Within GGA-PBEsol, NaLiCrO4 (space group Cmcm) (applied [001]–[100] shear of +6.75%) (remark: doubtful) is found to have an electron effective mass m* of 5.49 m_0.
GaAl5PAs5 (space group Cm) was studied in r2SCAN+D4 (remark: doubtful), where its electron effective mass m* equals 0.32 m_0.
Within r²SCAN, Ge2SSe (space group P4/nmm) is found to have an electron effective mass m* of 0.15 m_0.
Within GGA-PBEsol, Al2AsSb (space group Cm) is found to have an electron effective mass m* of 0.10 m_0.